Calculated properties

PET-MAD-S 1.6 (machine-learned potential) predicts that CsIF₆ [R3̄, #148] ((101̄0)-plane biaxial strain: -1%) has an energy relative to the unstrained cell of 0.388 meV/atom and a mean in-plane stress, positive in tension of -0.352 GPa.
GGA-PBEsol gives Cs3PS3 [R3m] (+1.5% uniaxial strain along [1-100], other dimensions held) an energy relative to the unstrained cell of 0.439 meV/atom and a uniaxial stress, positive in tension of 0.281 GPa.
r²SCAN gives ordered Cd₀.₇₅Hg₀.₂₅TlCl [I4̄2m, #121] ((001) plane strained biaxially by +2.4%, remaining dimensions unchanged) an energy relative to the unstrained cell of 5.535 meV/atom and a mean in-plane stress, positive in tension of 1.177 GPa.
SevenNet-l3i5 (machine-learned potential) predicts that eta-AuSn4 [Ccce] (+1.6% biaxial strain in the (010) plane) has an energy relative to the unstrained cell of 1.245 meV/atom and a mean in-plane stress, positive in tension of 0.468 GPa.
r²SCAN gives PbS₂ [I4/mcm, #140] (uniaxial strain ∥ [100]: +2.4%) an energy relative to the unstrained cell of 1.537 meV/atom and a uniaxial stress, positive in tension of 0.870 GPa.
DFT-LDA gives orthorhombic CsPbBr₃ (uniaxial strain ∥ [100]: -1.2%) an energy relative to the unstrained cell of 0.286 meV/atom and a uniaxial stress, positive in tension of -0.225 GPa.
GGA-PBEsol gives ordered Hf₀.₅Zr₀.₅GeO₄ [I4̄m2, #119] ((100)-plane biaxial strain: +0.8%) an energy relative to the unstrained cell of 2.185 meV/atom and a mean in-plane stress, positive in tension of 3.694 GPa.
Tersoff (force field) gives Ge [P4₃2₁2, #96] (+1.12% [110]/[001] shear strain) an energy relative to the unstrained cell of 0.195 meV/atom and a shear stress of 0.256 GPa.
r2SCAN+D4 gives ordered Ga₀.₄Al₀.₆P₀.₂Sb₀.₈ [R3m, #160] (+4.5% [0001]/[112̄0] shear strain) an energy relative to the unstrained cell of 5.455 meV/atom and a shear stress of 1.438 GPa.
MACE-MPA-0+D3(BJ) (machine-learned potential) predicts that SnPtS₃Se [Cm, #8] (uniaxial strain ∥ [001]: +3%) has an energy relative to the unstrained cell of 6.755 meV/atom and a uniaxial stress, positive in tension of 3.415 GPa.
PET-OMat-S (machine-learned potential) gives ferroelectric LiNbO₃ ((112̄0)-plane biaxial strain: +0.5%) an energy relative to the unstrained cell of 0.321 meV/atom and a mean in-plane stress, positive in tension of 0.997 GPa.
TM gives BeHg3S2Se2 [Fmm2] (+2% biaxial strain in the (001) plane) an energy relative to the unstrained cell of 2.771 meV/atom and a mean in-plane stress, positive in tension of 0.927 GPa.
HSEsol predicts that AlSb [P6₃/mmc, #194] ((0001)-plane biaxial strain: -2%) (remark: doubtful) has an energy relative to the unstrained cell of 7.974 meV/atom.
GGA-PBEsol predicts that SrZnC2O6 [R-3] (-0.75% biaxial strain in the (10-10) plane) has an energy relative to the unstrained cell of 0.498 meV/atom and a mean in-plane stress, positive in tension of -0.921 GPa.
GGA-PBEsol gives Al6N5P [P31m] (-1.2% biaxial strain in the (0001) plane) an energy relative to the unstrained cell of 4.191 meV/atom and a mean in-plane stress, positive in tension of -4.771 GPa.
GGA-PBEsol gives ordered Ba₀.₈Sr₀.₂Te [R3̄m, #166] (uniaxial strain ∥ [0001]: +1.2%) an energy relative to the unstrained cell of 0.580 meV/atom and a uniaxial stress, positive in tension of 0.386 GPa.
PBEsol+D3 gives In2PAs [R3m] (+3% biaxial strain in the (0001) plane) an energy relative to the unstrained cell of 17.76 meV/atom and a mean in-plane stress, positive in tension of 3.399 GPa.
MACE-MPA-0 (machine-learned potential) gives ordered Ga₀.₅Al₀.₅P [P4̄m2, #115] (+6.75% [100]/[001] shear strain) an energy relative to the unstrained cell of 16.64 meV/atom and a shear stress of 3.767 GPa.
SevenNet-l3i5 (machine-learned potential) predicts that Mg₂SiO₄ [Fd3̄m, #227] ((110)-plane biaxial strain: +1%) has an energy relative to the unstrained cell of 2.103 meV/atom and a mean in-plane stress, positive in tension of 3.463 GPa.
PET-OMAD-S (machine-learned potential) gives δ′-Ti2N [I41/amd] (-3% biaxial strain in the (100) plane, other dimensions held) an energy relative to the unstrained cell of 28.14 meV/atom and a mean in-plane stress, positive in tension of -13.36 GPa.
GGA-PBEsol predicts that CaS [P63/mmc] (-1% uniaxial strain along [11-20]) has an energy relative to the unstrained cell of 0.652 meV/atom and a uniaxial stress, positive in tension of -0.917 GPa.
rVV10 predicts that ordered BiSbS₀.₅Se₀.₅Te₂ [Cm, #8] (uniaxial strain ∥ [001]: -2%) has an energy relative to the unstrained cell of 2.040 meV/atom and a uniaxial stress, positive in tension of -1.001 GPa.
PET-MAD-S 1.6 (machine-learned potential) predicts that CdZnSSe [P3m1] (-2.4% biaxial strain in the (0001) plane) has an energy relative to the unstrained cell of 9.260 meV/atom and a mean in-plane stress, positive in tension of -2.626 GPa.
r²SCAN predicts that LaYO₃ [P3m1, #156] ((0001)-plane biaxial strain: -2.25%) has an energy relative to the unstrained cell of 13.51 meV/atom and a mean in-plane stress, positive in tension of -6.424 GPa.